First-principles data

Within PBEsol, Ta5WC6(100) [C2/m, monoclinic] (14.1-Å-thick slab) is found to have an electron work function of 4.24 eV. Within r2SCAN+SOC, Pt4Cu3(100) [I4/mmm, tetragonal] (5.4-Å-thick slab) is found to have an electron work function of 5.22 eV. Within PBEsol, Mg2LaZn4(100) [I4/mmm, tetragonal] (6.9-Å-thick slab) is found to have an electron work function of 4.08 eV. Within PBEsol, the (110) surface of Sc4AgZn [P4/mmm] (9.2 Å film) is found to have an electron work function of 3.30 eV. Within HISS, Ca3Zn2Si4(001) [C2/m, monoclinic] (16.2-Å-thick slab) is found to have an electron work function of 4.32 eV. Within AM05, the (110) surface of Co2NiAg [P4mm] (3.7 Å film) is found to have an electron work function of 4.38 eV. Within v2-sregTM, the (110) surface of Sc2RuIn [P4/mmm] (6.9 Å film) is found to have an electron work function of 4.17 eV. IrRh4(110) [I4/m, tetragonal] (4.2-Å-thick slab) was studied in EV93, where its electron work function equals 3.96 eV. Within HSE06, a (111) film of Mg3Ga (film thickness ~12 Å) is found to have an electron work function of 3.78 eV. YNi4Sn6(001) [I-42m, tetragonal] (4.6-Å-thick slab) was studied in r²SCAN, where its electron work function equals 4.42 eV. ZrAu(101) [P4/mmm, tetragonal] (9.8-Å-thick slab) was studied in PBEsol, where its electron work function equals 4.27 eV. ScPd2Cu(100) [I4/mmm, tetragonal] (4.0-Å-thick slab) was studied in PBEsol, where its electron work function equals 4.05 eV. LiScAuAl(110) [F-43m, cubic] (6.8-Å-thick slab) was studied in TASK, where its electron work function equals 2.84 eV. Within PBEsol, Cu2SnS3(010) [Imm2, orthorhombic] (22.8-Å-thick slab) is found to have an electron work function of 4.79 eV. A (001) film of MgRuO4 (approximately 8 Å in thickness, {101}-oriented in the parent tetragonal frame, selenium in place of the outermost oxygen) was studied in r²SCAN (remark: doubtful), where its electron work function equals 5.97 eV. Within r2SCAN+SOC, the (001) surface of MgPd2 [Pnma] (12.2 Å film) is found to have an electron work function of 4.09 eV. A (101) film of NbRh (about 11 Å thick) was studied in N12, where its electron work function equals 3.96 eV. The (11-20) surface of TiTa2NbMo4 [R-3m] (9.0 Å film) was studied in HSE06, where its electron work function equals 4.66 eV. La3RuIn(10-10) [P6_3/mmc, hexagonal] (19.5-Å-thick slab) was studied in HSE06, where its electron work function equals 2.96 eV. The (010) surface of VRh5 [Cmmm] (11.2 Å film) was studied in PBEsol, where its electron work function equals 4.83 eV. Within r²SCAN, Pt3AuSb8(0001) [R-3, rhombohedral] (11.3-Å-thick slab) is found to have an electron work function of 4.43 eV. Within PBEsol, RuPdGa2(110) [Fm-3m, cubic] (10.7-Å-thick slab) is found to have an electron work function of 4.89 eV. Fe5Ir(010) [Cmmm, orthorhombic] (17.3-Å-thick slab) was studied in HSE06, where its electron work function equals 3.21 eV. Within HSE06, Ti2TaGe(110) [P4/mmm, tetragonal] (7.0-Å-thick slab) is found to have an electron work function of 4.51 eV. Within r2SCAN+D3(BJ), a sheet of TaPtSe3Te [Cm] (4 layers) (remark: doubtful) is found to have an electron work function of 4.37 eV. A (100) film of Y8Ag2Ga (about 8 Å thick, orientation given in the ordered crystal's axes, with lithium in place of the outermost silver) was studied in r²SCAN, where its electron work function equals 2.95 eV. Within r²SCAN, CaZr5N6(010) [C2/m, monoclinic] (14.6-Å-thick slab) is found to have an electron work function of 2.65 eV. Within PBEsol, Ag4Cu5(001) [P-1, triclinic] (5.8-Å-thick slab) (remark: doubtful) is found to have an electron work function of 4.31 eV. Within HSE12s, ScCr2Te4(010) [C2/m, monoclinic] (9.9-Å-thick slab) is found to have an electron work function of 5.01 eV. Ag2V3S6Te(10-10) [P-62m, hexagonal] (9.4-Å-thick slab) was studied in SG4, where its electron work function equals 4.51 eV. LaYAg2(110) [Fm-3m, cubic] (10.4-Å-thick slab) was studied in HSE06, where its electron work function equals 2.99 eV. A (100) film of ZrAu2Al2 (film thickness ~8 Å) was studied in PBEsol, where its electron work function equals 4.51 eV.